Calculated properties

Calculations on ZrPI [P3m1, no. 156] with PET-OMat-S+D3(BJ) (machine-learned potential) yield a heat of formation of -0.94 eV atom⁻¹.